* bare β-Ga2O3(010), F atom (bonded to 2 Ga of the surface) of reacted HF (split into F (on Ga) and H (on O)), coverage 0.73 per nm²: PBEsol ΔSCF on r²SCAN+rVV10 geometries (remark: not checked against measurements; the surface is metastable, as it has a lower form; other products may be lower) F 1s core-level shift (CLS) from the line of F bound to H in gas-phase HF -2.97 eV
* O-precovered Ru(0001) (0.25 ML, hcp sites, 2×2), F atom (bonded to 2 Ru of the surface) of reacted hexafluorobutadiene (split into F (on Ru) and C4F5 (on O and Ru)), coverage 0.99 × 10¹⁴ cm⁻²: r²SCAN ΔSCF on r²SCAN+rVV10 geometries (remark: not checked against measurements; other products may be lower) ΔE_B(F 1s) + Φ(adsorbate-free surface), relative to gaseous C4F6 F bonded to C at 1.31 Å -6.69 eV, initial-state part of the F 1s shift (relative to F bonded to C in gaseous C4F6, F-C 1.31 Å, after adding the adsorbate-free surface's work function) -2.48 eV, final-state (screening) part of the F 1s shift (relative to F bonded to C in gaseous C4F6, F-C 1.31 Å, after adding the adsorbate-free surface's work function) -4.21 eV
* dried a-SiO2 slab with a free OH coverage of 1.4 nm⁻² and strained Si exposed at the surface, F atom (in C4F6; bonded to C; F-C 1.31 Å; one of 2 alike) of reacted hexafluorobutadiene (inserted into a surface Si-O bond), coverage 0.69 × 10¹⁴ cm⁻²: HSE06 ΔSCF on r²SCAN+rVV10 geometries (remark: not checked against measurements; one small patch, and a learned potential made the glass; the surface is metastable, as it has a lower form; other products may be lower) F 1s CLS relative to the F atom bonded to C in gas-phase C4F6, d(F–C) 1.31 Å -0.62 eV
* pristine (0001) facet of α-phase Al2O3, F atom (bonded to C; F-C 1.38 Å; one of 2 alike) of intact adsorbed hexafluorobutadiene, coverage 0.73 × 10¹⁴ cm⁻²: PBEsol ΔSCF on r²SCAN+rVV10 geometries (remark: not checked against measurements) F 1s CLS relative to the F atom bonded to C in gas-phase C4F6, d(F–C) 1.31 Å -3.62 eV
* amorphous HfO2 surface at a coverage of 6.7 OH per nm², F atom (bonded to Si; accepting an H bond from O) of intact adsorbed SiF2, coverage 0.84 × 10¹⁴ cm⁻²: HSE06 ΔSCF on r²SCAN+rVV10 geometries (remark: not checked against measurements; one small patch, and a learned potential made the glass) F 1s core-level shift (CLS) from the line of F bound to Si in gas-phase SiF2 -2.83 eV
* bare W(110) surface, F atom (bonded to 3 W of the surface; one of 2 alike) of reacted ClF3 (split into Cl (on W) and 3 × F (on W)), coverage 0.88 × 10¹⁴ cm⁻²: r²SCAN ΔSCF on r²SCAN+rVV10 geometries (remark: not checked against measurements; other products may be lower) ΔE_B(F 1s) + Φ(adsorbate-free surface), relative to the average over 3 F bonded to Cl in gaseous ClF3 -3.45 eV, initial-state part of the F 1s shift (relative to F bonded to Cl in gaseous ClF3, a mean over 3 such atoms, after adding the adsorbate-free surface's work function) -0.18 eV, final-state (screening) part of the F 1s shift (relative to F bonded to Cl in gaseous ClF3, a mean over 3 such atoms, after adding the adsorbate-free surface's work function) -3.27 eV
* bare (110) face of RuAl, F atom (bonded to C; one of 6 alike) of intact adsorbed hexafluoroacetylacetone (enol), coverage 1.00 × 10¹⁴ cm⁻²: PBEsol ΔSCF on r²SCAN+rVV10 geometries (remark: not checked against measurements) core-level F 1s binding-energy shift (relative to F bonded to C in gaseous Hhfac, a mean over 6 such atoms, after adding the adsorbate-free surface's work function) -2.24 eV
* bare Si(100), with buckled dimers (p(2×2)), F atom (bonded to Si of the surface; one of 3 alike) of reacted ClF3 (split into Cl (on Si) and 3 × F (on Si)), coverage 0.85 per nm²: r²SCAN ΔSCF on r²SCAN+rVV10 geometries (remark: not checked against measurements; other products may be lower) F 1s core-electron binding-energy shift relative to molecular ClF3 in the gas phase, F bound to Cl, mean over 3 atoms -2.64 eV, F 1s initial-state CLS relative to the F bonded to Cl in the free ClF3 molecule, mean of 3 such atoms -1.19 eV, ΔE_FS(F 1s) relative to the mean over 3 F atoms bonded to Cl in gaseous ClF3 -1.45 eV
* bare (0001)-oriented β-Si3N4 surface, F atom (bonded to Si of the surface; one of 3 alike) of reacted ClF3 (split into Cl (on N) and 3 × F (on Si)), coverage 0.67 × 10¹⁴ cm⁻²: r²SCAN ΔSCF on r²SCAN+rVV10 geometries (remark: not checked against measurements; the surface is metastable, as it has a lower form; other products may be lower) F 1s core-electron binding-energy shift relative to molecular ClF3 in the gas phase, F bound to Cl, mean over 3 atoms -1.80 eV, F 1s initial-state CLS relative to the F bonded to Cl in the free ClF3 molecule, mean of 3 such atoms -1.13 eV, ΔE_FS(F 1s) relative to the mean over 3 F atoms bonded to Cl in gaseous ClF3 -0.67 eV
* bare h-La2O3(0001), F atom (in F4S; bonded to S; F-S 1.63 Å) of reacted SF6 (split into F4S (on La) and 2 × F (on La)), coverage 0.83 × 10¹⁴ cm⁻²: r²SCAN ΔSCF on r²SCAN+rVV10 geometries (remark: not checked against measurements; other products may be lower; a little less sure, as it converged slowly) F 1s core-level shift (CLS) from the line of F bound to S in gas-phase SF6 -3.17 eV, core-hole screening part of the F 1s CLS relative to F bonded to S in an isolated SF6 molecule -1.92 eV
* bare Ir(111) surface, F atom (in F5W; bonded to W, and to Ir of the surface; one of 2 alike) of the adsorbed product of the step WF6 → WF5* + F*, coverage 0.98 × 10¹⁴ cm⁻²: r²SCAN ΔSCF on r²SCAN+rVV10 geometries (remark: not checked against measurements; the product may have lower forms) F 1s binding energy shift relative to F bonded to W in gas-phase WF6 (work function of the adsorbate-free surface added) -3.92 eV, F 1s BE shift, initial-state part (adsorbate-free surface WF added, reference: F bonded to W in gas-phase WF6) -0.96 eV, electronic relaxation part of the work-function-corrected fluorine 1s XPS shift vs. F attached to W in WF6 vapour (Φ of the adsorbate-free surface added) -2.96 eV